Formula, System, Functional, Remark, Result
Ga-site vacancy close to the SiO2/GaN(1-100) interface, "distance from interface 2 into GaN = 6.2 Å, 4 bonds to N", HSE06, one site in one model; a metastable level; the defect moves or rebonds away from this site; a broken-symmetry spin state; this method missed its lab check; includes rebonding, "ε_vert(+2→+1) − E_VBM(GaN) 1.92 eV; E_rel (q: +2 → +1, after the vertical transition) 0.79 eV; 1D configuration coordinate offset ΔQ, charge states +2/+1 12.5 amu^½ Å"
interstitial oxygen close to the interface between Al2SiO5 and GaN(0001), "5.4 Å into the GaN from interface 2, the N face, (000-1), of GaN against Al2SiO5, bonded to 4 Ga at charge +2, bonded to 3 Ga at charge -2", HSE06, one site in one model; one charge is only metastable; this method missed its lab check; includes rebonding, "ε_vert(-1→0) − E_VBM(GaN) 0.69 eV; E_rel (q: -1 → 0, after the vertical transition) 2.90 eV; 1D configuration coordinate offset ΔQ, charge states 0/-1 5.6 amu^½ Å"
an Al vacancy near the interface of pseudomorphic Al0.5Ga0.5N on GaN(0001), "3.5 Å into the Al0.5Ga0.5N from interface 2, the N face, (000-1), of GaN against Al0.5Ga0.5N, at a site bonded to 4 N", HSE06, one site in one model; this method missed its lab check, "ε_vert(0→-1) − E_VBM(GaN) 1.90 eV; E_rel (q: 0 → -1, after the vertical transition) 0.65 eV; ε_vert(-1→0) − E_VBM(GaN) 0.69 eV; E_rel (q: -1 → 0, after the vertical transition) 0.56 eV; 1D configuration coordinate offset ΔQ, charge states 0/-1 2.0 amu^½ Å"
a Ga vacancy near the interface of pseudomorphic Al0.25Ga0.75N on GaN(0001), "3.5 Å into the Al0.25Ga0.75N from interface 2, the N face, (000-1), of GaN against Al0.25Ga0.75N, at a site bonded to 4 N", HSE06, one site in one model; a metastable level; the defect moves or rebonds away from this site; includes a wider rearrangement of the stack; this method missed its lab check; includes rebonding, "ε_vert(+3→+2) − E_VBM(GaN) 2.03 eV; E_rel (q: +3 → +2, after the vertical transition) 1.08 eV; ε_vert(+2→+3) − E_VBM(GaN) -0.16 eV; E_rel (q: +2 → +3, after the vertical transition) 1.11 eV; 1D configuration coordinate offset ΔQ, charge states +3/+2 4.3 amu^½ Å"
an N vacancy near the interface of Si3N4 on GaN(1-100), "1.6 Å into the GaN from interface 2, at a site bonded to 4 Ga", HSE06, one site in one model; one charge is only metastable; a charge may be bound only by the small cell; this method missed its lab check; includes rebonding, "ε_vert(-3→-2) − E_VBM(GaN) 3.31 eV; E_rel (q: -3 → -2, after the vertical transition) 0.83 eV; 1D configuration coordinate offset ΔQ, charge states -2/-3 9.4 amu^½ Å"